Calculated properties

formula  symmetry  method  remark  Cs2CdTiO4–Tl2CdTiO4 mixing energy (I-4 endmembers as reference) [meV atom⁻¹]
tetragonal Cs3TlCd2Ti2O8  P-4  LDA  doubtful: it includes the strain energy of another functional's geometry  1.032
CsTlCdTiO4  I-4  HSE06  doubtful: the cell and its end members may not have kept one structure  -0.539